Simulation summary

crystal; space group; case; method; remark; result
BaCaCu intermetallic; I4mm; -; r2SCAN+SOC; -; "density of states within about 0.2 eV of the Fermi level 0.958 states/eV per atom; mean Fermi velocity 3.568 10⁵ m/s"
molybdenum silicide (MoSi); Pm-3m; -; TM; -; "density of states within about 0.2 eV of the Fermi level 1.121 states/eV per atom; mean Fermi velocity 4.630 10⁵ m/s"
Pb4GeSn3; P-43m; -; rev-vdW-DF2; -; density of states within about 0.2 eV of the Fermi level 0.188 states/eV per atom
Al2GaN2Sb; I-4m2; keeping the GaAl2N2As lattice; DFT (LDA); -; density of states within about 0.2 eV of the Fermi level 0.257 states/eV per atom
L12 Rh3Ti; -; +3% [001] uniaxial strain; WC; -; "density of states within about 0.2 eV of the Fermi level 0.959 states/eV per atom; mean Fermi velocity 3.952 10⁵ m/s"
Mn2FeAl3 intermetallic; P4/mmm; -; DFT (r2SCAN); doubtful: it relaxed to a cell whose proportions differ from the given one's by over 8%; "density of states within about 0.2 eV of the Fermi level 0.522 states/eV per atom; spin polarisation near the Fermi level -47.28 %; shear modulus (Hill average) 64.86 GPa; Young's modulus (Hill average) 148.1 GPa; elastic constant C11 256.1 GPa; elastic constant C12 59.62 GPa"
niobium tungsten vanadium carbide (Nb2WVC4); Cm; -; HISS+SOC; -; density of states within about 0.2 eV of the Fermi level 0.297 states/eV per atom
VNi5; P4/mmm; -; DFT (r2SCAN); -; "density of states within about 0.2 eV of the Fermi level 1.075 states/eV per atom; spin polarisation near the Fermi level -48.24 %; largest spin moment on one atom 0.831 μB"
WC-type NbN; P-6m2; -2% [11-20] uniaxial strain; DFT-PBEsol; -; "density of states within about 0.2 eV of the Fermi level 0.113 states/eV per atom; energy relative to the unstrained cell 7.372 meV/atom; uniaxial stress, positive in tension -11.06 GPa"
platinum zinc silicide (PtZn2Si); P6_3/mmc; -; r2SCAN+SOC; -; density of states within about 0.2 eV of the Fermi level 0.198 states/eV per atom
Nb6CN2; P-31m; -; WC; -; density of states within about 0.2 eV of the Fermi level 0.369 states/eV per atom
ScZr2 intermetallic; I4/mmm; -; DFT (r2SCAN); -; "density of states within about 0.2 eV of the Fermi level 1.571 states/eV per atom; Drude plasma energy (mean over directions) 3.862 eV; Drude plasma energy (in the basal plane) 4.007 eV; Drude plasma energy (along c) 3.554 eV; resistivity times mean free path, ρλ (mean over directions) 9.957 10⁻¹⁶ Ω m²; resistivity times mean free path, ρλ (in the basal plane) 9.172 10⁻¹⁶ Ω m²"
zirconium titanium antimonide (Zr2TiSb); P4/mmm; -; r2SCAN+D3(BJ)-ATM; -; "density of states within about 0.2 eV of the Fermi level 0.978 states/eV per atom; mean Fermi velocity 3.457 10⁵ m/s"
LaIr; P63/mmc; -; hybrid DFT (HSE06); -; "density of states within about 0.2 eV of the Fermi level 0.307 states/eV per atom; mean Fermi velocity 5.267 10⁵ m/s"
Sr3CoO6; C2/m; -; PBEsol+SOC; -; "density of states within about 0.2 eV of the Fermi level 0.744 states/eV per atom; largest spin moment on one atom 1.458 μB; largest orbital moment on one atom, in size 0.046 μB"
ZnLaSn; I4/mmm; on the lattice of MgLaSn; SCAN; doubtful: the average over energy may be far from the value at the Fermi level itself, and can even change the other way; density of states within about 0.2 eV of the Fermi level 0.390 states/eV per atom
europium cobalt phosphide (EuCo2P2); I4/mmm; -; DFT-PBEsol; -; "density of states within about 0.2 eV of the Fermi level 1.092 states/eV per atom; spin polarisation near the Fermi level 62.39 %; largest spin moment on one atom 6.523 μB"
TaSe2; R-3m; -; SOGGA; -; "density of states within about 0.2 eV of the Fermi level 0.549 states/eV per atom; mean Fermi velocity 4.946 10⁵ m/s"
strontium magnesium silicide (SrMgSi); P4_2/mmc; -; DFT (r2SCAN); -; density of states within about 0.2 eV of the Fermi level 0.164 states/eV per atom
dhcp Au; -; -; LDA+SOC; -; "density of states within about 0.2 eV of the Fermi level 0.309 states/eV per atom; mean Fermi velocity 12.04 10⁵ m/s"
tantalum iridium germanide (TaIrGe); P-62m; keeping the TaNiGe lattice; DFT (LDA); -; density of states within about 0.2 eV of the Fermi level 0.767 states/eV per atom
gold indium sulfide (AuInS4); C2/m; -; DFT (r2SCAN); -; density of states within about 0.2 eV of the Fermi level 0.334 states/eV per atom
Ti2WNi; P4/mmm; -; DFT (r2SCAN); -; "density of states within about 0.2 eV of the Fermi level 0.853 states/eV per atom; mean Fermi velocity 3.540 10⁵ m/s; Drude plasma energy (mean over directions) 4.886 eV; Drude plasma energy (in the basal plane) 5.293 eV; Drude plasma energy (along c) 3.948 eV; resistivity times mean free path, ρλ (mean over directions) 8.889 10⁻¹⁶ Ω m²"
La3FeIn intermetallic; P4mm; -; hybrid DFT (HSE06); -; density of states within about 0.2 eV of the Fermi level 0.643 states/eV per atom